r²SCAN run on MoSi2 [I4/mmm], free-standing 1.19 nm thick (101) film, 12 atomic layers, both faces Si-terminated and cut 0.99 Å above the next Mo layer, with 7.4 N atoms/nm² adsorbed in an ordered layer on the top face, 300 K, current along [1-1-1] (remark: not checked against measurements; partly reconstructed from the ideal cut) finished: ballistic conductance per unit width = 4.32 G₀/nm, ballistic conductance per unit cross-sectional area = 0.282 ×10¹⁵ S/m², ballistic conductance per area normalized to the bulk value = 2.09, conductivity relative to bulk at the same constant relaxation time = 0.944, ballistic conductance ratio G/G_clean (same crystallographic direction) = 0.693